DFT results

clean amorphous InGaZnO4, O atom (in CHO2; bonded to C, and to Zn of the surface) of reacted HCOOH (split into CHO2 (on In and Zn) and H (on O)), surface coverage 0.86 nm⁻² by PBEsol ΔSCF on r2SCAN+rVV10 geometries (remark: not checked against measurements; one small patch, and a learned potential made the glass; other products may be lower) => ΔEB(O 1s) relative to C-bonded O in HCOOH gas -0.75 eV
Ir(111)-(2×2)-O (θ = 1/4, fcc sites), O atom (bonded to N) of intact adsorbed NO, surface coverage 0.98 nm⁻² by RPBE ΔSCF on r2SCAN+rVV10 geometries (remark: not checked against measurements) => ΔEB(O 1s) relative to O bound to 2 H in H2O(g), with the adsorbate-free work function φ added to the Fermi-referenced EB -1.69 eV
amorphous InGaZnO_x (In/Ga/Zn molar ratio 2/2/1), O atom (neighbours Ga at 1.81 Å (which has 4 O), In at 2.01 Å (5 O), Zn at 2.07 Å (4 O)), defect-free, melt-quenched sample 4 by HSE06 ΔSCF on r2SCAN geometries (remark: not checked against measurements; a learned potential made the glass) => O 1s XPS binding energy shift vs. the mean over O atoms in the defect-free film -0.10 eV
bare Cu(111) slab, O atom (in Cl3MoO; bonded to Mo) of the adsorbed product of the step MoOCl4 → MoOCl3* + Cl*, surface coverage 1.14 nm⁻² by RPBE ΔSCF on r2SCAN+rVV10 geometries (remark: not checked against measurements; may be in another magnetic state; the product may have lower forms) => BE(O 1s) + Φ(adsorbate-free surface) − BE(O 1s, O bonded to Mo in MoOCl4 gas) -4.32 eV
amorphous InGaZnO_x (In/Ga/Zn molar ratio 2/1/1), O atom (neighbours Ga at 1.87 Å (which has 5 O), In at 2.06 Å (6 O), In at 2.10 Å (5 O)), defect-free, melt-quenched sample 3 by r2SCAN ΔSCF (remark: not checked against measurements; a learned potential made the glass) => O 1s XPS binding energy shift vs. the mean over O atoms in the defect-free film -0.09 eV
HfO2/nitrided SiO2 on Si(001), O atom (bonded to 2 Si at 1.65 to 1.66 Å with an angle of 142°; 1.7 Å from the defect's centre; 0.1 Å into the amorphous SiO2 from the Si/SiO2 interface at the channel's upper face) at a Si dangling bond (backed by two Si and one O) (charge 0; spin moment 1 μB; 0.4 Å into the Si from the Si/SiO2 interface at the channel's upper face) in a stack by r2SCAN ΔSCF on HSE06 geometries (remark: atoms' shifts narrowly missed their lab check; one small model of the interface; the mean of any spin-split line) => O 1s XPS peak shift on the binding-energy scale, measured from the mean position inside the defect-free amorphous SiO2 covering the top of the channel -0.90 eV
Mo(110) slab with a p(2×1) array of O adatoms in threefold-coordinated hollows (½ monolayer), O atom (in CH3O3S; bonded to S, and to Mo of the surface) of reacted MeSO3H (split into CH3O3S (on Mo) and H (on O)), surface coverage 0.89 nm⁻² by r2SCAN ΔSCF on r2SCAN+rVV10 geometries (remark: not checked against measurements; other products may be lower) => core-level O 1s binding-energy shift (relative to O bonded to S in gaseous MeSO3H, after adding the adsorbate-free surface's work function) -0.84 eV, initial-state part of the O 1s shift (relative to O bonded to S in gaseous MeSO3H, after adding the adsorbate-free surface's work function) 1.96 eV, final-state (screening) part of the O 1s shift (relative to O bonded to S in gaseous MeSO3H, after adding the adsorbate-free surface's work function) -2.80 eV
a-SiO2/a-InGaZnO4 stack (model 2), O atom (bonded to 1 Ga at 1.84 Å and 2 In at 2.04 to 2.15 Å; 0.6 Å into the amorphous InGaZnO4 from the interface) in a stack by PBEsol ΔSCF on HSE06 geometries (remark: atoms' shifts narrowly missed their lab check; one small model of the interface) => O 1s core-level shift with respect to the mean binding energy in the a-InGaZnO4 interior 0.02 eV, initial-state component of the oxygen 1s chemical shift from the mean peak position inside the amorphous InGaZnO4 -0.23 eV, core-hole screening contribution to the O 1s shift with respect to the average line in the interior of the amorphous InGaZnO4 0.25 eV
amorphous InGaZnO_x (In/Ga/Zn molar ratio 2/3/1), O atom (neighbours Ga at 1.83 Å (which has 4 O), Zn at 1.95 Å (4 O), Zn at 1.98 Å (4 O); 2.85 Å from the defect) at an O vacancy holding one H (charge -1; as H on metal; the missing O was bonded to 1 In, 2 Ga and 1 Zn; nearest metals Zn at 1.5 Å, Ga at 1.8 Å, Ga at 2.1 Å, Zn at 2.6 Å and In at 3.6 Å) by HSE06 ΔSCF on r2SCAN geometries (remark: not checked against measurements; a learned potential made the glass; metals trap two of the electrons, and in HSE06 such forms are almost never as stable as charge +1; without the cell's charged background, about 0.2 eV higher per unit of positive charge) => O 1s XPS binding energy shift vs. the mean over O atoms in the defect-free film -0.46 eV
Al2O3/SiO2 gate stack on Si(001), O atom (bonded to 1 Si at 1.59 Å and 1 Al at 1.71 Å with an angle of 114°; 2.2 Å into the amorphous SiO2 from the SiO2/Al2O3 interface nearest the channel's lower face) in a stack by PBEsol ΔSCF on HSE06 geometries (remark: atoms' shifts narrowly missed their lab check; one small model of the interface) => O 1s CLS (ref. mean BE inside a-SiO2 on the upper channel surface) -1.25 eV, initial-state part of ΔEB(O 1s) w.r.t. the mean EB of interior sites in the amorphous SiO2 atop the channel -1.09 eV, final-state contribution to the O 1s core-level shift relative to the mean line inside the amorphous SiO2 on the upper face of the channel -0.16 eV
monoclinic hafnium dioxide in P2_1/c, complex of a F interstitial and a Sn substitutional on Hf, charge -3, atom: O with 3 Hf at 1.99 to 2.89 Å, 1 Sn at 2.32 Å, 1 F at 2.39 Å and 1 O at 2.40 Å, 2.3 Å from the defect by r2SCAN ΔSCF (remark: such values missed their lab check) => O 1s XPS chemical shift vs. the equivalent site in the defect-free crystal -1.45 eV, ΔEB(O 1s) relative to the perfect-crystal O site average -1.69 eV, initial-state term of ΔEB(O 1s) (defective minus perfect crystal, same site) -1.20 eV, final-state term of the O 1s CLS (referenced to the equivalent site in the defect-free bulk) -0.25 eV
amorphous Al2O3 bearing 7.2 OH groups per square nanometer, O atom (in CO2; bonded to C, and to Al of the surface) of reacted CO2 (turned into CHO3 (with OH from the slab, on Al)), surface coverage 0.90 nm⁻² by HSE06 ΔSCF on r2SCAN+rVV10 geometries (remark: not checked against measurements; one small patch, and a learned potential made the glass; the surface is metastable, as it has a lower form; other products may be lower) => ΔEB(O 1s) relative to C-bonded O in CO2 gas -3.72 eV
amorphous In-Ga-Zn oxide (In:Ga:Zn = 3:1:1), O atom (neighbours In at 2.07 Å (which has 5 O), In at 2.11 Å (5 O), In at 2.12 Å (5 O)), defect-free, quenched sample 2 by r2SCAN ΔSCF (remark: not checked against measurements; a learned potential made the glass) => O 1s XPS binding energy shift vs. the mean over O atoms in the defect-free film -0.43 eV
α-quartz silicon dioxide in P3_221, Li interstitial, charge +1, atom: O with 2 Si at 1.65 Å and 1 Li at 1.98 Å, 2.0 Å from the defect by HSE06 ΔSCF on r2SCAN geometries (remark: such values missed their lab check) => O 1s core-level shift (CLS) referenced to the ideal bulk crystal 1.50 eV
SiO2 on 4H-SiC(11-20), O atom (bonded to 1 C at 1.20 Å; bonded to the added C; 1.8 Å into the amorphous SiO2 from the interface) at interstitial C (charge 0; 0.8 Å into the amorphous SiO2 from the interface) in a stack by r2SCAN ΔSCF on HSE06 geometries (remark: atoms' shifts narrowly missed their lab check; one small model of the interface; atoms move off their sites) => O 1s core-level shift with respect to the mean binding energy in the interior of a-SiO2 without the defect -1.69 eV
a-Al2O3/ZnO(11-20), O atom (bonded to 3 Al at 1.78 to 1.88 Å; 5.8 Å into the amorphous Al2O3 from the interface) in a stack by HSE06 ΔSCF (remark: atoms' shifts narrowly missed their lab check; one small model of the interface; includes this model's interface dipole) => O 1s XPS peak shift toward higher binding energy from the average position inside the ZnO 0.47 eV
amorphous Al2O3 between Mo(110) electrodes, O atom (bonded to 3 Al at 1.75 to 1.85 Å; 3.2 Å into the amorphous Al2O3 from the electrode's outer plane) in a stack by LAK ΔSCF on r2SCAN geometries (remark: atoms' shifts narrowly missed their lab check; one small model of the interface; the stack has a lower, rebuilt form; the shift's zero is unsure by a few tenths of an eV) => core-level shift (CLS) of O 1s from its mean binding energy in amorphous Al2O3 between 3 and 5.5 Å from the metal -0.20 eV
amorphous InGaZnO_x (In/Ga/Zn molar ratio 1/1/4), O atom (of a hydroxyl; neighbours Zn at 1.94 Å (which has 4 O), In at 2.06 Å (3 O); H at 1.015 Å; 1.01 Å from the defect) at interstitial H (charge -1; as a hydroxyl; nearest metals Zn at 2.2 Å, Zn at 2.3 Å, In at 2.5 Å, Zn at 2.7 Å and Zn at 2.9 Å) by LAK ΔSCF on r2SCAN geometries (remark: a learned potential made the glass; metals trap two of the electrons, and in HSE06 such forms are almost never as stable as charge +1; includes a lasting rearrangement of the glass; without the cell's charged background, about 0.2 eV higher per unit of positive charge) => O 1s XPS binding energy shift vs. the mean over O atoms in the defect-free film 0.58 eV
amorphous ternary oxide containing indium and zinc in a mole ratio of 1 to 1, O atom (neighbours In at 2.02 Å (which has 4 O), In at 2.04 Å (5 O), In at 2.27 Å (6 O)), defect-free, melt-quenched sample 2 by LAK ΔSCF on r2SCAN geometries (remark: not checked against measurements; a learned potential made the glass) => O 1s XPS binding energy shift vs. the mean over O atoms in the defect-free film 0.15 eV
MgO in Fm-3m, interstitial O, charge -2, atom: O with 4 Mg at 1.83 Å and 4 O at 2.31 Å, part of the defect by PBEsol ΔSCF on r2SCAN geometries (remark: such values missed their lab check) => O 1s core-level shift (CLS) referenced to the ideal bulk crystal -4.15 eV
non-crystalline SiO2 on the (-201) plane of beta-phase Ga2O3, O atom (bonded to 3 Ga at 1.85 to 1.95 Å; 6.0 Å into the β-Ga2O3 from the interface) in a stack by r2SCAN ΔSCF on HSE06 geometries (remark: atoms' shifts narrowly missed their lab check; one small model of the interface) => shift in the oxygen 1s binding energy from its average in the interior of the beta-Ga2O3 -0.25 eV
nitrided SiO2 film on the Si(110) substrate, O atom (bonded to 2 Si at 1.62 Å with an angle of 152°; 5.4 Å into the amorphous SiO2 from the interface) in a stack by HSE06 ΔSCF (remark: atoms' shifts narrowly missed their lab check; one small model of the interface) => O 1s core-level shift with respect to the mean binding energy in the a-SiO2 interior 0.01 eV
amorphous In-Ga-Zn oxide (In:Ga:Zn = 5:1:6), O atom (of a hydroxyl; neighbours Zn at 2.04 Å (which has 5 O), Zn at 2.09 Å (4 O), In at 2.22 Å (6 O); H at 1.011 Å; 1.01 Å from the defect) at an O vacancy holding two H (charge +2; as one H on metal and a hydroxyl; the missing O was bonded to 2 In and 1 Ga; nearest metals Ga at 1.7 Å, In at 2.1 Å, Zn at 3.2 Å, In at 3.3 Å and Zn at 3.4 Å) by LAK ΔSCF on r2SCAN geometries (remark: a learned potential made the glass; without the cell's charged background, about 0.2 eV higher per unit of positive charge) => O 1s XPS binding energy shift vs. the mean over O atoms in the defect-free film 1.58 eV
amorphous ternary oxide containing indium and gallium in a mole ratio of 1 to 1, O atom (of a hydroxyl; neighbours Ga at 2.13 Å (which has 5 O), In at 2.24 Å (5 O), In at 2.36 Å (6 O), In at 2.57 Å (6 O); H at 1.011 Å; 1.01 Å from the defect) at interstitial H (charge -1; as a hydroxyl; nearest metals Ga at 2.5 Å, In at 2.6 Å, In at 2.8 Å, In at 2.9 Å and In at 3.0 Å) by HSE06 ΔSCF on r2SCAN geometries (remark: a learned potential made the glass; metals trap two of the electrons, and in HSE06 such forms are almost never as stable as charge +1; includes a lasting rearrangement of the glass; without the cell's charged background, about 0.2 eV higher per unit of positive charge) => O 1s XPS binding energy shift vs. the mean over O atoms in the defect-free film 0.62 eV